| crystal | system | method | remark | result |
|---|---|---|---|---|
| OH-terminated α-cristobalite SiO₂(101) with 4.9 OH nm⁻² as single silanols | reaction O-SiH(NMe2)2* + glycol → O-SiH(NMe2)(OCH2CH2OH)* + HNMe2 (co-reactant's ligand exchange; following O-H* + SiH(NMe2)3 → O-SiH(NMe2)2* + HNMe2; the grafted Si is bonded to one O of the surface), cell area 1.63 nm² | r2SCAN+rVV10 | - | highest occupied level of the slab (before the step, relative to vacuum) -5.45 eV; lowest unoccupied level of the slab (before the step, relative to vacuum) -1.02 eV; highest occupied level of the slab (after the step, with any gaseous product gone, relative to vacuum) -5.60 eV; lowest unoccupied level of the slab (after the step, with any gaseous product gone, relative to vacuum) -0.95 eV |
| (2×1)-reconstructed Si₀.₅Ge₀.₅(100) surface with each dimer atom terminated by one hydrogen atom | etch step (*Si)GeF3 + HF(g) + H2O(g) → *SiH + GeF4(g) + H2O(g) (HF breaking the last Ge-Si back bond, with H2O as the proton's relay; once the site has reacted with 2 HF), Ge center with bond distances of 1.73, 1.75 and 1.75 Å to F and 2.39 Å to Si before reaction, 2.39 Å bond cleaved, 1.22 nm² simulation cell | r2SCAN+rVV10 | its k-points omit Γ, so the gap may be too wide; may include the relief of strain in an etched pit; one random arrangement of the alloy | highest occupied level of the slab (after the step, with any gaseous product gone, relative to vacuum) -5.09 eV; lowest unoccupied level of the slab (after the step, with any gaseous product gone, relative to vacuum) -3.26 eV |
| Ge(110), with one H on each top Ge atom | etch step (*Ge)(*GeH)2Ge(OH) + HF(g) → (*Ge)(*GeH)GeF(OH) + *GeH2 (HF breaking the Ge-Ge chain bond), 1.36 nm² cell | r2SCAN+rVV10 | its k-points omit Γ, so the gap may be too wide | highest occupied level of the slab (before the step, relative to vacuum) -5.12 eV; lowest unoccupied level of the slab (before the step, relative to vacuum) -3.00 eV |
| hydroxylated Al₂O₃(0001) of the α phase, with 15.3 bridging OH groups per nm² | reaction O-H* + In(NMe2)3 → O-In(NMe2)2* + HNMe2 (first ligand exchange), cell area 1.37 nm² | r2SCAN+rVV10 | - | highest occupied level of the slab (before the step, relative to vacuum) -5.57 eV; lowest unoccupied level of the slab (before the step, relative to vacuum) -0.60 eV; change in the cell's outward dipole (at the transition state, from the surface before the step) -0.16 e Å |
| Si(100)-(2×1), with one OH and one H on each dimer, and every OH on the same side of the row | reaction O-H* + O-Ti(NMe2)3* → (O)2Ti(NMe2)2* + HNMe2 (later ligand exchange; following O-H* + Ti(NMe2)4 → O-Ti(NMe2)3* + HNMe2; the grafted Ti is bonded to one O of the surface), 1.18 nm² cell | r2SCAN+rVV10 | its k-points omit Γ, so the gap may be too wide | highest occupied level of the slab (before the step, relative to vacuum) -4.36 eV; lowest unoccupied level of the slab (before the step, relative to vacuum) -2.82 eV |